| Formula | System | Theory | Remark | out-of-plane IR intensity per cell [km/mol] |
|---|---|---|---|---|
| Q³ α-cristobalite SiO2(101) surface (4.9 SiOH nm⁻²) | band of the bend of HfH bonded to four O (one mode per cell) at the reacting site after the step O-Hf(OMe)3* → O-HfH(OMe)2* + H2C=O (earlier: Hf(OMe)4 monomer binds at O-H and loses OMe as MeOH), A_cell = 1.6 nm² | rev-vdW-DF2 | not checked against measurements; the product may have lower forms | 0.0 |